First-principles data

F6 Pb1 Rb1 Tl1 (P312) by r2SCAN meta-GGA -> main component Vzz of the EFG tensor at Rb 0.94 ×10²¹ V/m², rubidium electric field gradient (EFG) asymmetry parameter 0.00, Rb quadrupolar coupling magnitude 3.05 MHz, highest-frequency Rb NQR line 1.52 MHz, main component Vzz of the EFG tensor at Tl 9.91 ×10²¹ V/m², thallium electric field gradient (EFG) asymmetry parameter 0.00